DFT results

M-type erbium tantalate was studied in r²SCAN, where its static εr equals 18.6. Within r2SCAN and r2SCAN+rVV10, AuS (gold monosulfide) [C2/m] is found to have a static εr of 11.7. post-perovskite calcium stannate was studied in r²SCAN, where its static εr equals 12.5. Measurements on CaSnO3 (Pnma) find a static permittivity of 14 (ceramic). Within r²SCAN, wadsleyite (magnesium orthosilicate) [Imma] is found to have a static εr of 7.6. In experiments on Mg2SiO4 (Pnma), the static permittivity is 6.22. BaSr3S4 [Cmmm] was studied in r2SCAN and r2SCAN+rVV10, where its static εr equals 11.0. Ca3SbP [Pnma] was studied in r2SCAN and r2SCAN+rVV10, where its static εr equals 19.0. Within r²SCAN, BaCaSi [Pnma] is found to have a static εr of 30.0. Cd4Te3Se [R3m] was studied in r2SCAN and r2SCAN+rVV10, where its static εr equals 10.5. Within r²SCAN, Ag3InF6 [R-3c] is found to have a static εr of 7.2. BiP3O9 (bismuth metaphosphate) [P21/c] was studied in r²SCAN, where its static εr equals 10.6. Within r2SCAN and r2SCAN+rVV10, MgSb2Te4 [R-3m] is found to have a static εr of 72.2. MgNi2O3 [Immm] was studied in r2SCAN+U and HSE06, where its static εr equals 10.7. Within r2SCAN+U and HSE06, LiCrP2O7 (lithium chromium pyrophosphate) [P21] is found to have a static εr of 6.2. CsReO4 [Pnma] was studied in r²SCAN, where its static εr equals 6.0. Within r2SCAN and r2SCAN+rVV10, Y3NTe3 [P21/c] is found to have a static εr of 18.2. Within r2SCAN+U and HSE06, Ca2Mo3O8 [P63mc] is found to have a static εr of 14.1. Rb2SeO4 [Pnma] was studied in r²SCAN, where its static εr equals 6.7. Within r²SCAN, Ba2La(CO3)3F [P21/m] is found to have a static εr of 9.5. Within r2SCAN+U and HSE06, ZnFeCrO4 spinel [Imma] is found to have a static εr of 12.1. Within r²SCAN, TiNb(PO4)3 (niobium titanium phosphate) [R3c] is found to have a static εr of 12.6. CsGd(CO3)2 [P-1] was studied in r2SCAN and HSE06, where its static εr equals 7.8. Ba4FeTi2O10 [Cmce] was studied in r2SCAN+U and HSE06, where its static εr equals 25.6. Within r2SCAN and r2SCAN+rVV10, YSiTe3 [P-31m] is found to have a static εr of 11.1. Within r2SCAN and r2SCAN+rVV10, Ba3SiS5 [Pnma] is found to have a static εr of 12.4.